Simulation summary

## W2B (#87)
r2SCAN results
ρ: 17.08 g cm⁻³
energy relative to competing phases: -14 meV/atom
cohesive energy of the solid: 7.64 eV per atom
D(EF): 0.52 per eV per atom
experiment: W2B (I4/mcm): density 17.09 g/cm³

## Al2ZrO5 (#63)
r2SCAN results
ρ: 4.20 g cm⁻³
energy relative to competing phases: 109 meV/atom
cohesive energy of the solid: 6.74 eV per atom

## Ca2InThTe4 (#139)
r²SCAN+rVV10 results
ρ: 5.97 g cm⁻³
energy relative to competing phases: 165 meV/atom
cohesive energy of the solid: 4.26 eV per atom
D(EF): 0.41 per eV per atom

## GeS (P-3c1)
optB86b-vdW results
ρ: 3.89 g cm⁻³
energy relative to competing phases: 40 meV/atom
experiment: GeS (amorphous): density 3.31 g/cm³ (red-brown form, specific gravity)

## Lu2BiO2 (#139)
r²SCAN+rVV10 results
ρ: 10.49 g cm⁻³
energy relative to competing phases: -59 meV/atom
cohesive energy of the solid: 6.40 eV per atom
D(EF): 0.11 per eV per atom

## Ti2Ni-type Hf2Co
r2SCAN results
ρ: 12.91 g cm⁻³
cohesive energy of the solid: 6.01 eV per atom
D(EF): 0.802 per eV per atom

## Ru2B (P-3m1)
r2SCAN results
ρ: 10.29 g cm⁻³
energy relative to competing phases: 335 meV/atom
cohesive energy of the solid: 6.16 eV per atom
D(EF): 1.12 per eV per atom

## Gd4TiO4Se4 (#12)
r2SCAN results
ρ: 6.85 g cm⁻³
energy relative to competing phases: -17 meV/atom
cohesive energy of the solid: 6.14 eV per atom

## MgAl2SiP4 (#7)
r2SCAN results
ρ: 2.30 g cm⁻³
cohesive energy of the solid: 4.00 eV per atom

## BaGa2Te4 (Cccm)
r²SCAN+rVV10 results
ρ: 5.35 g cm⁻³
energy relative to competing phases: -47 meV/atom
cohesive energy of the solid: 3.55 eV per atom

## Fe2TiO5 (#36)
r²SCAN+U results
ρ: 4.35 g cm⁻³
energy relative to competing phases: 19 meV/atom
experiment: Fe2TiO5 (pseudobrookite, Cmcm): density 4.39 g/cm³ (calculated from unit cell, X-ray)

## PbAs2O6 (#15)
r2SCAN results
ρ: 5.21 g cm⁻³
energy relative to competing phases: 72 meV/atom
cohesive energy of the solid: 4.17 eV per atom
experiment: PbAs2O6 (P-31m): density 6.42 g/cm³ (288 K, specific gravity 15/15 C, crystalline salt)